formula  space group  case  functional  remark  result
(001) MgAuAg3 surface  No. 63  film 8.1 angstroms in thickness  DFT (PBEsol)  -  electron work function 4.26 eV
Hf3AuN  No. 221  -  HSE06 hybrid DFT  -  average volume per atom 16.9 Å3/atom
(110) La4HfAs5 surface  No. 79  film 13.3 angstroms in thickness  HSE06 hybrid DFT  doubtful: it includes the strain energy of another functional's geometry  E_surf 0.95 J/m²
TaMn  Pm-3m  (110) surface, 8.6 Å film  DFT (PBEsol)  -  electron work function 4.76 eV
Co3Ni3Cu4  P3m1  -  BEEF-vdW  doubtful: it includes the strain energy of another functional's geometry  formation energy 0.04 eV/atom
Cd7Se3Te4  No. 160  As-on-Te substitution (As_Te) (site 1 of 4), substitution level 1/12  MS1  doubtful: it includes the strain energy of another functional's geometry  substitution energy 1.47 eV
Al6P5As  No. 21  -  rVV10  doubtful: it includes the strain energy of another functional's geometry  formation energy -0.64 eV/atom
SnGeSe4  C2/c  sheet, 1 layer  DFT-LDA  doubtful: it includes the strain energy of another functional's geometry  formation energy -0.18 eV/atom
NaCl-type neptunium phosphide  -  Nb-on-Np substitution (Nb_Np), substitution level 1/16  DFT (PBEsol)  -  substitution energy -0.53 eV
PbGe2Br6  -  neutral missing Br atom (v_Br) (next to 2 Ge and 1 Pb) in a sheet, 27-atom supercell  HISS  doubtful  net spin magnetisation per cell 1 μB
RbScTe2  P63/mmc  (11-20) surface, 4.3 Å film  HSE06 hybrid DFT  -  theoretical VBM–CBM gap 2.65 eV
NbMnPd14  No. 123  neutral missing Pd atom (v_Pd) (site 2 of 5), 32-atom cell, chemical potentials of the pure elements  DFT (PBEsol)  -  E_f 1.45 eV